Calculated properties

We ran BEEF-vdW on CoNaRb2H6 in P-3m1 and found that its lowest optical phonon at the zone centre (negative if imaginary) is 60.90 cm⁻¹.

We ran PET-MAD-S 1.6 (machine-learned potential) on In2GeTe4 in I-4m2 and found that its lowest optical phonon at the zone centre (negative if imaginary) is -104.8 cm⁻¹.

We ran rVV10 on C18H10S2 in P21/c and found that its lowest optical phonon at the zone centre (negative if imaginary) is 51.12 cm⁻¹.

When silver bifluoride in P63/mmc is calculated with DFT-PBEsol, the lowest optical phonon at the zone centre (negative if imaginary) is 24.14 cm⁻¹, the mean electronic relative permittivity is 2.481 and the long-wavelength refractive index (mean over directions) is 1.575.

When Zn6ScY in P4/mmm is calculated with PET-MAD-S 1.6 (machine-learned potential), the lowest optical phonon at the zone centre (negative if imaginary) is -46.63 cm⁻¹.

When NbIr8 in I4/mmm is calculated with GFN1-xTB (tight binding), the lowest optical phonon at the zone centre (negative if imaginary) is 50.30 cm⁻¹.

We ran DFT-r2SCAN on Cd2PdK2Cl8 in C2/m and found that its lowest optical phonon at the zone centre (negative if imaginary) is -64.15 cm⁻¹.

When TiMg6O8 in Fm-3m is calculated with DFT-PBEsol, the lowest optical phonon at the zone centre (negative if imaginary) is 189.9 cm⁻¹.

We ran DFT-PBEsol on SnAuZr6 in Pm-3 and found that its lowest optical phonon at the zone centre (negative if imaginary) is 93.04 cm⁻¹.

We ran DFT-PBEsol on Sr2Mg2ZnHg3Si4 in Cm and found that its lowest optical phonon at the zone centre (negative if imaginary) is 38.10 cm⁻¹.

When YRuF6 in R-3m is calculated with SevenNet-0 (machine-learned potential), the lowest optical phonon at the zone centre (negative if imaginary) is -129.4 cm⁻¹.

We ran DFT-PBEsol on NiMo7 in Im-3m and found that its lowest optical phonon at the zone centre (negative if imaginary) is -65.47 cm⁻¹.